r2SCAN meta-GGA predicts that a Zn atom (bonded to 4 O; 2.85 Å from the defect) at interstitial H (charge -1; as H on metal; nearest metals Zn at 1.7 Å, In at 1.9 Å, In at 2.8 Å, Zn at 2.8 Å and Zn at 2.9 Å) in In-Zn-O in the amorphous phase (In:Zn at. ratio 1:5) (remark: not checked against measurements; a learned potential made the glass; usually not the lowest form at this charge; without the cell's charged background, about 0.2 eV higher per unit of positive charge; with the core hole its sign may differ) has an initial-state Zn 1s binding-energy shift (relative to its element's mean in the defect-free film) of -0.29 eV and an initial-state Zn 1s binding-energy shift (relative to the same atom without the defect) of -0.13 eV. r2SCAN meta-GGA predicts that a Zn atom (bonded to 4 O; 2.57 Å from the defect) at interstitial H (charge -1; as a hydroxyl; nearest metals Zn at 2.5 Å, Zn at 2.6 Å, In at 2.8 Å, Ga at 3.0 Å and In at 3.2 Å) in amorphous indium gallium zinc oxide with an atomic ratio of In:Ga:Zn = 2:1:3 (remark: not checked against measurements; a learned potential made the glass; it may ionize in a larger cell; metals trap two of the electrons, and in HSE06 such forms are almost never as stable as charge +1; includes a lasting rearrangement of the glass; without the cell's charged background, about 0.2 eV higher per unit of positive charge; with the core hole its sign may differ) has an initial-state Zn 1s binding-energy shift (relative to its element's mean in the defect-free film) of 0.12 eV and an initial-state Zn 1s binding-energy shift (relative to the same atom without the defect) of 0.37 eV. r2SCAN meta-GGA gives a Zn atom (bonded to 4 O; 3.52 Å from the defect) at an O vacancy (charge +2; the missing O was bonded to 1 In and 2 Zn; nearest metals Zn at 2.1 Å, Zn at 2.1 Å, In at 2.5 Å, In at 3.4 Å and Zn at 3.5 Å) in In-Zn-O in the amorphous phase (In:Zn at. ratio 1:1) (remark: not checked against measurements; a learned potential made the glass; without the cell's charged background, about 0.2 eV higher per unit of positive charge; with the core hole its sign may differ) an initial-state Zn 1s binding-energy shift (relative to its element's mean in the defect-free film) of -0.10 eV and an initial-state Zn 1s binding-energy shift (relative to the same atom without the defect) of -0.28 eV. r2SCAN meta-GGA gives a Zn atom (bonded to 4 O; 3.18 Å from the defect) at an O vacancy holding one H (charge -1; as H on metal; the missing O was bonded to 1 Ga and 2 Zn; nearest metals Zn at 1.4 Å, Ga at 1.8 Å, Zn at 2.0 Å, Zn at 3.4 Å and In at 3.6 Å) in amorphous indium gallium zinc oxide with an atomic ratio of In:Ga:Zn = 1:1:4 (remark: not checked against measurements; a learned potential made the glass; it may ionize in a larger cell; metals trap two of the electrons, and in HSE06 such forms are almost never as stable as charge +1; without the cell's charged background, about 0.2 eV higher per unit of positive charge; with the core hole its sign may differ) an initial-state Zn 1s binding-energy shift (relative to its element's mean in the defect-free film) of -0.48 eV and an initial-state Zn 1s binding-energy shift (relative to the same atom without the defect) of 0.04 eV.